| Crystal | Case | Method | Remark | Result |
|---|---|---|---|---|
| amorphous SiO₂ with 4.1×10¹⁴ OH/cm² | reaction Mo(CO)6 → Mo(CO)5* + CO at a full inhibitor layer of benzotriazole (bound by benzotriazole + OH* → C6H4N3* + H2O; 2.1 per nm²), A = 1.45 nm² per cell | r2SCAN+rVV10 | one patch of a glass that a learned potential made; the slab has a lower form | reacting Mo···O separation at the transition state 2.74 Å; reacting Mo···C separation at the transition state 2.88 Å |
| amorphous Al₂O₃ with 7.2×10¹⁴ OH/cm² | reaction Mo(CO)6 → Mo(CO)5* + CO at a full inhibitor layer of CF3COOH (bound by CF3COOH + OH* → C2O2F3* + H2O; 3.6 per nm²), less one molecule per cell,, A = 1.11 nm² per cell | r2SCAN+rVV10 | one patch of a glass that a learned potential made; the slab has a lower form | reacting Mo···O separation at the transition state 2.90 Å; reacting Mo···C separation at the transition state 3.02 Å |
| clean W(110) | reaction [C2H3O2]* + MoCl5 → Cl* + [C2H3O2]MoCl4* at a full inhibitor layer of acetic acid (bound by AcOH → C2H3O2* + ½ H2; 7.4 per nm²), A = 1.48 nm² per cell | r2SCAN+rVV10 | - | reacting Mo···O separation at the transition state 2.09 Å; reacting Mo···Cl separation at the transition state 2.73 Å; reacting Cl···W separation at the transition state 4.08 Å |
| bare Mo(110) | reaction [CH3O3S]* + Mo(CO)6 → [CH3O3S]Mo(CO)5* + CO at a full inhibitor layer of methanesulfonic acid (bound by MeSO3H → CH3SO3* + ½ H2; 5.9 per nm²), less one molecule per cell,, 1.54 nm² cell | r2SCAN+rVV10 | the reference layer relaxed to a lower form | reacting Mo···O separation at the transition state 3.02 Å; reacting Mo···C separation at the transition state 3.23 Å |
| a-Si₃N₄ with 4.3 NH₂/nm² and 4.3 NH/nm² | reaction [CH3O3S]* + Mo(CO)6 → [CH3O3S]Mo(CO)5* + CO at a full inhibitor layer of methanesulfonic acid (bound by MeSO3H + NH2* → CH3SO3* + NH3; 3.4 per nm²), A = 1.16 nm² per cell | r2SCAN+rVV10 | one patch of a glass that a learned potential made; the slab has a lower form | reacting Mo···O separation at the transition state 2.75 Å; reacting Mo···C separation at the transition state 2.99 Å |
| amorphous HfO₂ with 6.7×10¹⁴ OH/cm² | reaction MoO2Cl2 → MoO2Cl* + Cl* at a full inhibitor layer of (dimethylamino)trimethylsilane (bound by SiMe3(NMe2) + H* → SiC3H9* + C2H7N; 2.5 per nm²), A = 1.19 nm² per cell | r2SCAN+rVV10 | one patch of a glass that a learned potential made | reacting Mo···O separation at the transition state 3.10 Å; reacting Cl···Hf separation at the transition state 3.40 Å; reacting Mo···Cl separation at the transition state 2.27 Å; reacting O···Hf separation at the transition state 2.09 Å |
| clean Ru(0001) | reaction MoO2Cl2 → MoOCl2* + O* at a full inhibitor layer of acetic acid (bound by AcOH → C2H3O2* + ½ H2; 7.6 per nm²), A = 1.57 nm² per cell | r2SCAN+rVV10 | the inhibitors move aside, over an unknown barrier | reacting Mo···O separation at the transition state 2.27 Å; reacting O···Ru separation at the transition state 2.05 Å |